Simulation summary

Crystal	Symmetry	Case	Method	Result
2H-WSe2	P63/mmc	interstitial Cl	r2SCAN+rVV10 with HSE06 band edges	(1-/1+) level relative to the valence band maximum 0.20 eV; (1-/1+) level's depth below the conduction band minimum 1.30 eV
CaFe3O5	Cmcm	(130) surface, ending in CaO over 2 O, from the bulk band edges	r2SCAN+U	VBM depth below vacuum 4.0 eV